DFT results

| Formula | Symmetry | System | Method | Remark | Result |
|---|---|---|---|---|---|
| Ru₂RhAl₃ | P3̄m1 | - | WC | - | density of states within about 0.2 eV of the Fermi level 0.532 states/eV per atom |
| In₃NSb₂ | Immm | - | DFT-LDA | - | density of states within about 0.2 eV of the Fermi level 0.329 states/eV per atom |
| TaNbMo2P4 | P3m1 | +5.4% shear strain between [1-100] and [0001] | GGA-PBE | - | density of states within about 0.2 eV of the Fermi level 0.460 states/eV per atom; energy relative to the unstrained cell 24.79 meV/atom; shear stress 9.577 GPa |
| Ge | - | - | DFT-LDA | - | density of states within about 0.2 eV of the Fermi level 0.027 states/eV per atom |
| Sr₂CoMnO₅ | P4/mmm | - | revPBE | - | density of states within about 0.2 eV of the Fermi level 0.656 states/eV per atom; spin polarisation near the Fermi level -71.04 %; largest spin moment on one atom 3.174 μB |
| ordered SnSi₁.₅Ge₀.₅C₂ | R3m | - | optB88-vdW | - | density of states within about 0.2 eV of the Fermi level 0.178 states/eV per atom |
| PtSn4-type IrSn₄ | - | -1.5% biaxial strain in the (001) plane | revPBE | doubtful | density of states within about 0.2 eV of the Fermi level 0.429 states/eV per atom |
| Ag4CuInSn2 | Pm | -3% biaxial strain in the (010) plane, other dimensions held | GGA-PBEsol | - | density of states within about 0.2 eV of the Fermi level 0.302 states/eV per atom; mean in-plane stress, positive in tension -5.911 GPa |
| PbSnPF | Amm2 | at 1 GPa | GGA-PBEsol | - | density of states within about 0.2 eV of the Fermi level 0.257 states/eV per atom; mean Fermi velocity 5.553 10⁵ m/s |
| Hf3ZrC2N2 | C2/m | +2.4% biaxial strain in the (001) plane | LDA (VWN) | - | density of states within about 0.2 eV of the Fermi level 0.250 states/eV per atom |
| Ni₂PClBr₂ | - | 2D form, +3% uniaxial strain in its plane, at right angles to a shortest lattice vector | GGA-PBE | - | density of states within about 0.2 eV of the Fermi level 0.392 states/eV per atom; spin polarisation near the Fermi level 9.39 %; largest spin moment on one atom 0.808 μB |
| ordered Sn₀.₅Ge₂.₅Pb₂ | I4̄ | - | AM05 | - | density of states within about 0.2 eV of the Fermi level 0.132 states/eV per atom |
| Co₂InSb | C2/m | -4.5% biaxial strain in the (100) plane, other dimensions held | vdW-DF-C09 | - | density of states within about 0.2 eV of the Fermi level 0.810 states/eV per atom |
| BaNiS₂ | P4/nmm | -2% uniaxial strain along [110] | RPBE | doubtful | density of states within about 0.2 eV of the Fermi level 0.469 states/eV per atom |
| FeCoB2 | Amm2 | -1% uniaxial strain along [100] | GGA-PBE | - | density of states within about 0.2 eV of the Fermi level 0.617 states/eV per atom; mean Fermi velocity 2.099 10⁵ m/s; spin polarisation near the Fermi level -31.77 %; largest spin moment on one atom 1.022 μB; energy relative to the unstrained cell 0.597 meV/atom; uniaxial stress, positive in tension -2.731 GPa |
| NbTi3Si2Ge2 | Pmmm | at 5 GPa | DFT-LDA | - | density of states within about 0.2 eV of the Fermi level 0.597 states/eV per atom |